When the (10-10) surface of AgRhO2 (space group P63/mmc) (10.6 Å film) is calculated with PW91 (remark: doubtful: it includes the strain energy of another functional's geometry), the surface energy is 1.05 J/m2. When the (1 0 0) surface plane of sodium lithium cobalt oxide Na2LiCo3O6 (space group C2/m) (film thickness 6.3 Å) is calculated with LDA+U (remark: doubtful: it includes the strain energy of another functional's geometry), the surface energy is 1.30 J/m2. We ran EAM (force field) on an eta2-AlCu(1 0 0) slab (film thickness 11.0 Å) and found that its surface energy is 1.61 J/m2. When the (10-10) surface of SiC (space group P63/mmc) (12.4 Å film) is calculated with DFT-PBEsol, the surface energy is 3.33 J/m2. When SiC (phase not stated) is measured, the mean surface energy is 2.8 J/m² (ceramic). When the (1 0 0) surface plane of tantalum niobium oxide TaNbO5 (space group Pmn2_1) (film thickness 3.8 Å) is calculated with DFT-PBEsol, the surface energy is 0.61 J/m2. We ran DFT-PBEsol on an ordered Si1.5Ge0.5C(1 0 0) slab (space group Imm2) (film thickness 8.0 Å) and found that its surface energy is 1.62 J/m2. We ran MACE-MPA-0 (machine-learned potential) on the (0 0 1) surface plane of Ti-Cu compound Ti2Cu (space group I4/mmm) (film thickness 15.9 Å) and found that its surface energy is 2.22 J/m2. When a MgSiN2(11-20) slab (space group R-3m) (film thickness 5.7 Å) is calculated with DFT-PBEsol, the surface energy is 1.99 J/m2. When the (111) surface of Au3Cu (space group Pm-3m) (6.9 Å film) is calculated with SCAN (remark: doubtful: it includes the strain energy of another functional's geometry), the surface energy is 0.98 J/m2. We ran DFT-PBEsol on the (010) surface of orthorhombic CaCl2 (space group Pnnm) (12.8 Å film) and found that its surface energy is 0.28 J/m2. When a bcc Mo(1 1 0) slab (film thickness 6.7 Å) is calculated with r2SCAN+SOC (remark: doubtful: it includes the strain energy of another functional's geometry), the surface energy is 3.16 J/m2. When Mo (bcc, Im-3m) is measured, the mean surface energy is 2.2 J/m². We ran PET-OMAD-S (machine-learned potential) on the (1 1 0) surface plane of titanium tin sulfide TiSnS4 (space group Imma) (film thickness 10.0 Å) and found that its surface energy is 0.36 J/m2. When the (001) surface of C49 TiSi2 (space group Cmcm) (7.1 Å film) is calculated with DFT-PBEsol, the surface energy is 1.86 J/m2. We ran PET-MAD-S 1.6 (machine-learned potential) on a Ga2CS(11-20) slab (space group R3m) (film thickness 3.5 Å) and found that its surface energy is 0.85 J/m2. We ran DFT-PBE on a PbFCl-type BaHCl(1 0 0) slab (film thickness 8.8 Å) and found that its surface energy is 0.39 J/m2. We ran DFT-PBE on an α-Al2O3(0001) slab (film thickness 10.8 Å) (remark: doubtful: it includes the strain energy of another functional's geometry) and found that its surface energy is 1.64 J/m2. When Al2O3 (R-3c) is measured, the mean surface energy is 1 J/m² (from equilibrium with liquid nickel, sessile drop). We ran RPBE+D3 on a Nowotny–Juza LiZnN(1 1 0) slab (film thickness 8.7 Å) (remark: doubtful: it includes the strain energy of another functional's geometry) and found that its surface energy is 1.52 J/m2. When a bcc Ta(1 1 0) slab (film thickness 11.6 Å) is calculated with DFT-PBEsol, the surface energy is 2.57 J/m2. Experiment gives Ta (Im-3m) a mean surface energy of 2.5 J/m² (solid-vapor, at the melting point). When the (110) surface of rock-salt CsCl (space group Fm-3m) (9.7 Å film) is calculated with DFT-PBE (remark: doubtful: it includes the strain energy of another functional's geometry), the surface energy is 0.18 J/m2. When a Nb2CN(1 0 0) slab (space group Imm2) (film thickness 4.5 Å) is calculated with DFT-r2SCAN (remark: doubtful: it includes the strain energy of another functional's geometry), the surface energy is 2.92 J/m2. When the (0 1 0) surface plane of Hf-Zr-Ni-Al compound HfZr2Ni3Al3 (space group Amm2) (film thickness 17.7 Å) is calculated with DFT-PBEsol, the surface energy is 2.33 J/m2. We ran MACE-MPA-0 (machine-learned potential) on the (1 0 0) surface plane of zirconium platinum silicide ZrPtSi2 (space group Pmn2_1) (film thickness 8.1 Å) and found that its surface energy is 1.21 J/m2. We ran DFT-PBEsol on a TaMoCN(11-20) slab (space group P-6m2) (film thickness 5.4 Å) and found that its surface energy is 1.22 J/m2. When the (11-20) surface of CdMnTe2 (space group R3m) (6.9 Å film) is calculated with vdW-DF2 (remark: not the ground state; doubtful: it includes the strain energy of another functional's geometry), the surface energy is 0.39 J/m2.